DFT results

anatase TiO2 (I41/amd), +2.4% uniaxial strain parallel to [001]
functional: PBEsol
E_strained − E_unstrained: 2.048 meV/atom
σ_uniaxial (tensile > 0): 2.470 GPa

InGaAl2O6 (Cm), -3% uniaxial strain along [100], other dimensions held
functional: MACE-MPA-0 (machine-learned potential)
E_strained − E_unstrained: 6.906 meV/atom
σ_uniaxial (tensile > 0): -6.678 GPa